monoclinic K3NaHf2Se6 in C2/m
functional: r²SCAN+rVV10
energy offset between the first and second valence bands: 0.00 eV

cubic Cs2RbInF6 in Fm-3m
functional: r2SCAN meta-GGA
enthalpy of formation: -3.00 eV per atom

orthorhombic LiNiN in Pmc2_1
functional: r2SCAN meta-GGA
effective electron mass in the a direction: 0.23 m₀
electron effective mass along [001]: 0.65 m₀
conduction-band effective mass along b: 3.6 m₀

tetragonal Fe3Co in P4/nmm
functional: r2SCAN meta-GGA
imaginary dielectric function ε2 (interband only) at 3 eV: 16
imaginary dielectric function ε2 (interband only) at 5 eV: 5.3

orthorhombic gallium(III) selenide in Imm2
functional: r²SCAN+rVV10
effective electron mass in the a direction: 0.14 m₀
electron effective mass along [001]: 0.17 m₀
conduction-band effective mass along b: 0.22 m₀

tetragonal HfTiAu in P4/nmm
functional: r2SCAN meta-GGA
volume per atom: 18.7 A^3/atom

monoclinic RbLa(SO4)2 in P2/c
functional: r2SCAN meta-GGA
nearest-neighbour bond length d(S–O): 1.45 Å
nearest-neighbour bond length d(La–O): 2.43 Å
nearest-neighbour bond length d(Rb–O): 3.00 Å

rhombohedral LaNiRh2 in R-3m
functional: r2SCAN meta-GGA
volume per atom: 17.1 A^3/atom

Er-211 (Er211)
functional: r2SCAN meta-GGA
nearest-neighbour bond length d(Cu–O): 1.97 Å
nearest-neighbour bond length d(Er–O): 2.24 Å
nearest-neighbour bond length d(Ba–O): 2.61 Å

monoclinic Y6Ge3TeS2 in C2/m
functional: r²SCAN+rVV10
mean ε2 over 800–2500 nm (interband only, no Drude term): 14

orthorhombic LaMg2Ga4 in Immm
functional: r2SCAN meta-GGA
volume per atom: 21.9 A^3/atom

trigonal chromium disulfide in P-3m1
functional: r²SCAN+rVV10
g(EF): 0.52 per eV per atom